vdW bilayer of GaS with zero twist angle and AbbA BccB stacking, site order bottom to top, uppercase = anion, E_ext = D/ε0 along +z (up), fixed ions, ΔV = V_vac(top) − V_vac(bottom), bare E_ext drop excluded by LDA (remark: not checked against measurements) -> potential step ΔV under a vertical field of -2 V/nm -2547.1 mV, potential step ΔV under a vertical field of -1 V/nm -1285.2 mV, potential step ΔV under a vertical field of -0.4 V/nm -528.2 mV, potential step ΔV under a vertical field of 0 V/nm -23.5 mV, potential step ΔV under a vertical field of 0.4 V/nm 481.2 mV, potential step ΔV under a vertical field of 1 V/nm 1238.3 mV
a-Si3N4 surface bearing 4.3 NH2 groups and 4.3 NH groups per nm², reaction C6H5S* + H2O → PhSH + OH* at a full inhibitor layer of benzenethiol (bound by PhSH + NH2* → C6H5S* + NH3; 3.4 per nm²), simulation cell cross-section 1.16 nm² by r2SCAN+rVV10 (remark: one patch of a glass that a learned potential made; the slab has a lower form) -> d_TS(H–S) of the bond formed in the reaction 1.81 Å, d_TS(O–Si) of the bond formed in the reaction 1.91 Å, O–H separation at the saddle point for the bond that breaks 1.06 Å, S–Si separation at the saddle point for the bond that breaks 2.75 Å, lower limit on the imaginary-mode wavenumber at the TS 179 1/cm, ZPE(TS) − ZPE(separated reactants) 0.01 eV
amorphous In-Ga-O with In:Ga = 1:1, In atom (neighbours O at 2.11, 2.12, 2.14, 2.15 and 2.28 Å; nearest metal Ga at 3.15 Å; 4.41 Å from the defect) at an O vacancy (charge +1; the missing O was bonded to 1 In and 2 Ga; nearest metals Ga at 1.9 Å, Ga at 2.0 Å, In at 2.5 Å, In at 2.9 Å and Ga at 3.2 Å) by r2SCAN (remark: not checked against measurements; a learned potential made the glass; it may ionize in a larger cell; this method's Ga and In couplings were 30 to 70% too small in two measured radicals; the isotropic part lacks core polarization; this form is never the stable one in HSE06) -> ¹¹⁵In isotropic hyperfine coupling constant 149 MHz, A_min(¹¹⁵In) (hyperfine principal value of smallest magnitude) 145 MHz, intermediate-magnitude principal value of the ¹¹⁵In hyperfine tensor 146 MHz, largest-magnitude principal value of the ¹¹⁵In hyperfine tensor 154 MHz
(La, Nb)-codoped t-ZrO2 (P42/nmc) with dopants on 6.25% and 6.25% of cation sites, respectively, -2% biaxial strain relative to the polar phase's (001) plane, lowest-energy orientation for this phase, one Zr28La2Nb2O64 SQS cell by PBEsol (remark: not checked against measurements) -> shortest cell edge in the pseudocubic setting 4.985 Å, b_pc (a_pc ≤ b_pc ≤ c_pc) 5.172 Å, maximum pseudocubic lattice parameter 5.209 Å
otherwise H-saturated Si(110), reaction PH3(g) → PH2* + H* (dissociative adsorption) at two bonded surface atoms (bare Ge and bare Ge), periodic surface cell, 1.25 nm² by rev-vdW-DF2//r2SCAN+rVV10 (remark: not checked against measurements) -> precursor-state adsorption energy before reaction (negative = bound) -0.74 eV, energy of reaction, from isolated reactants to product -1.41 eV
near-interface regular oxygen atom, a-HfO2 on a-InGaZn4O7, 0.1 Å into the amorphous InGaZn4O7 from interface 2, total charge +1, reaction: O-H → H on another O, sought towards the channel's middle by HSE06 (remark: one path at one site in one model; not checked against measurements) -> forward reaction barrier 0.47 eV, energy of the transition state relative to the final state 0.53 eV, ΔE = E_final − E_initial -0.06 eV
missing O atom near the interface of a SiO2 film on GaN(1-100), 0.7 Å into the amorphous SiO2 from interface 1, total charge +1, reaction: H in the O vacancy → the vacancy + H on a nearby anion by HSE06 (remark: one path at one site in one model; not checked against measurements) -> forward reaction barrier 1.45 eV, energy of the transition state relative to the final state 0.44 eV, ΔE = E_final − E_initial 1.01 eV
gas-phase dissociation BeMe2 → BeMe + CH3 by PBE0-D3(BJ)//ωB97X-D3(BJ) (remark: not checked against measurements) -> BDE at 0 K 3.85 eV
amorphous 1:1:2 indium-gallium-zinc oxide, 18 In atoms, undefected host, quenched structure no. 1 by r2SCAN (remark: not checked against measurements; a learned potential made the glass) -> atom-to-atom spread (1σ) of the initial-state In 1s shift 0.32 eV, min. In 1s ΔE_B (initial state, vs. mean) -0.66 eV, ΔBE_max(In 1s) (initial-state approximation, referenced to the site average) 0.62 eV
gas-phase dissociative electron attachment e⁻ + SiMe(OEt)3 → SiMe(OEt)2⁻ + OEt by ωB97M-V//ωB97X-D3(BJ) (remark: not checked against measurements; a structure keeps a stray imaginary mode) -> thermochemical onset at 0 K 3.99 eV
cubic tantalum monocarbide (No. 225), random substitution of tantalum by aluminum, 12% of Ta sites, equivalent to 5.8 per 100 total lattice sites by PBEsol -> crystallographic density D_x 13.4 g/cm^3, ΔV/V_0 vs. the defect-free crystal with equal site count (uncertainty ≥ 0.5 percentage points) -1.3 %
a-InGaZnO (In:Ga:Zn = 10:1:1) with one O atom replaced by N, charge +1, as N bonded to an O, with O bonded to Ga at 1.93 Å, In at 2.42 Å, and N bonded to In at 2.13 Å, In at 2.15 Å, In at 2.29 Å by r2SCAN (remark: a learned potential made the glass) -> interatomic distance of the O–N bond 1.516 Å, harmonic frequency of the defect's highest localized mode with the host clamped 785 1/cm, atoms-in-molecules (AIM) charge on that oxygen atom -0.91 e, atoms-in-molecules (AIM) charge on that nitrogen atom -0.86 e
2H-MoS2 (P63/mmc) with P on 6.25% of the S sites (2.3×10²¹ cm⁻³), bulk layered crystal, periodic array of neutral dopants, at the undoped r2SCAN+rVV10 lattice, no spin-orbit coupling by r2SCAN on r2SCAN+rVV10 geometries (remark: not checked against measurements) -> E_VBM − E_F (pristine host, rigid bands, equal hole concentration) 0.709 eV, rigid-band density of states at the Fermi level of the undoped host at the same hole concentration 8.5e+21 per eV per cm³
gaseous HfCl(NH2)3, name: triamidochlorohafnium by ωB97M-V//ωB97X-D3(BJ) -> N 2p contribution to the hole orbital after ionisation without geometry relaxation 91 %, Hf 5d contribution to the hole orbital after ionisation without geometry relaxation 6 %, r_rms of the orbital vacated on vertical ionisation 2.1 Å
cubic carbon (No. 227), substitutional copper dopant (Cu_C), charge 0, spin 3/2, about Td symmetry, nucleus: C with 3 C at 1.50 Å and 1 Cu at 1.79 Å, 1.79 Å from the atom with the most spin, mean of 4 alike by r2SCAN on HSE06 geometries (remark: in a test radical the isotropic part was over 25% off the all-electron value) -> ¹³C Fermi contact term a 26.9 MHz, dipolar ¹³C hyperfine coupling constant T (A∥ = a_iso + 2T) 15.5 MHz
Al on W's site in amorphous WN, mean over sites by PBEsol on r2SCAN geometries (remark: not checked against measurements; a learned potential made the glass) -> ΔE_sub, reference: bulk Al, bulk W -0.38 eV